Simulation summary

Formula  Space group  Method  Remark  Energy of mixing from ScBiO3 and AlBiO3 in the C2/m structure [meV/atom]
monoclinic ScAlBi$_{2}$O$_{6}$  Cm  PBEsol  doubtful: the cell and its end members may not have kept one structure  20.03